First-principles data

* Y_Hf defect near the interface between amorphous HfO$_{2}$ and the amorphous InGaZn$_{4}$O$_{7}$ beneath it, site in the amorphous HfO$_{2}$ film, 0.7 Å off interface 1, CN = 5 (O): TASK (remark: one site in one model; involves a charge at which the stack's own anions bond to each other; the same calculation in HSE06 missed its lab check) effective correlation energy U (charge 0) 0.00 eV
* As vacancy near the pseudomorphic In$_{0.5}$Ga$_{0.5}$As/InP(001) interface, d$_{int}$ = 3.7 Å in In$_{0.5}$Ga$_{0.5}$As (interface #1), 1NN shell: 2 Ga, 2 In: r²SCAN (remark: one site in one model; the defect moves or rebonds away from this site; not converged with the cell's size; the same calculation in HSE06 missed its lab check) effective correlation energy U (charge -2) -0.16 eV
* interstitial H near SiO$_{2}$ on polar Al$_{0.25}$Ga$_{0.75}$N faces, 1.0 Å into amorphous SiO$_{2}$ from interface 1 (metal-polar Al$_{0.25}$Ga$_{0.75}$N(0001)/SiO$_{2}$), bonded to 1 O at charge +1 and to 1 Ga at charge -1: HSE06 (remark: one site in one model; the H stays a proton, with its electrons on the stack's own atoms; this method missed its lab check) effective correlation energy U (charge 0) -1.47 eV
* oxygen interstitial (O_i) in a-In-Ga-Zn-O with In:Ga:Zn = 1:1:2, where the defect of charge 0 is a peroxide species, first O coordinated to Ga at 1.89 and 1.97 Å, second to Zn at 2.10 Å and In at 2.14 Å: HSE06 (relaxed in HSE06) (remark: a learned potential made the glass; not checked against measurements, and a related check on crystals missed; one site in one model; includes a lasting rearrangement of the glass; a lower form of another sort isn't counted) effective correlation energy U -1.00 eV
* O interstitial close to the Ge(001)/HfO$_{2}$ interface, 0.5 Å into the Ge from interface 1, the upper (001) face of Ge against HfO2, bonded to 2 Ge at charge +2, bonded to 1 Ge + 1 Hf at charge -2: r²SCAN (remark: one site in one model; includes a wider rearrangement of the stack; not converged with the cell's size; the same calculation in HSE06 missed its lab check) effective correlation energy U (charge +1) -0.19 eV
* interstitial O in amorphous In-Ga-Zn oxide (In:Ga:Zn = 2:3:1), at a site where it rests at charge 0 as a peroxide ion, with O bonded to Ga at 1.90 Å, In at 2.16 Å, and O bonded to Ga at 1.94 Å, Zn at 2.18 Å: HISS (remark: a learned potential made the glass; not checked against measurements, and a related check on crystals missed; a single hole may be bound too weakly; one site in one model; includes a lasting rearrangement of the glass) effective correlation energy U -1.17 eV
* N_O defect near the interface between amorphous SiO$_{2}$ and the amorphous InGaZnO$_{4}$ beneath it, distance to interface 1 = 1.3 Å, in a-InGaZnO$_{4}$, nearest neighbors 1 × Ga, 2 × In: HSE06 (remark: one site in one model; not converged with the cell's size; this method missed its lab check) effective correlation energy U (charge 0) 0.89 eV
* interstitial Si near the interface of HfO2/SiO2 on Si(001), 2.5 Å into the amorphous HfO2 from interface 2, the first interface of SiO2 with HfO2, bonded to 1 Hf + 3 O at charge +2, bonded to 1 Hf + 3 O at charge 0: r²SCAN (remark: one site in one model; includes a wider rearrangement of the stack; not converged with the cell's size; the same calculation in HSE06 missed its lab check) effective correlation energy U (charge +1) -0.46 eV
* Si vacancy near the SiO$_{2}$/Si$_{0.75}$Ge$_{0.25}$(110) interface (Si$_{0.75}$Ge$_{0.25}$ strained to Si), in Si$_{0.75}$Ge$_{0.25}$, 8.7 Å from interface 1, bonded to 4 Si atoms: r²SCAN (remark: one site in one model; a nearby site is lower; a lower state of another sort isn't counted; the same calculation in HSE06 missed its lab check) effective correlation energy U (charge -1) 0.12 eV
* Si vacancy near the SiO$_{2}$/4H-SiC(1$\bar{1}$00) interface, d = 1.1 Å into 4H-SiC (interface 2), bonds to 3 C + 1 O: r²SCAN (remark: one site in one model; the defect moves or rebonds away from this site; the same calculation in HSE06 missed its lab check) effective correlation energy U (charge +1) 0.49 eV
* hydrogen interstitial near the interface between orthorhombic Hf$_{0.5}$Zr$_{0.5}$O$_{2}$(100) and amorphous Al$_{2}$O$_{3}$, on the a-Al$_{2}$O$_{3}$ side, 1.4 Å from interface 1, bonds: 1 O at charge +1, 1 Hf and 1 Zr at charge -1: r²SCAN (remark: one site in one model; the H stays a proton, with its electrons on the stack's own atoms; its depth differs with its charge; the same calculation in HSE06 missed its lab check) effective correlation energy U (charge 0) -1.95 eV
* V_Ge near the interface of SiO$_{2}$ on a strain-relaxed Si$_{0.25}$Ge$_{0.75}$(001) substrate, d$_{int}$ = 2.1 Å in Si$_{0.25}$Ge$_{0.75}$ (interface #2), 1NN shell: 2 Ge, 2 Si: r²SCAN (remark: one site in one model; not converged with the cell's size; the same calculation in HSE06 missed its lab check) effective correlation energy U (charge +1) 0.20 eV